Simulation summary

crystal & symmetry & case & method & remark & formation enthalpy [eV] \\
\hline
Mg$_{3}$Zn$_{5}$O$_{8}$ & #8 & neutral magnesium antisite on the zinc site (Mg$_\text{Zn}$) (site 1 of 4), relative to the pure elements, supercell of 32 atoms & r2SCAN+D3(BJ)-ATM & doubtful: it includes the strain energy of another functional's geometry & -2.50 \\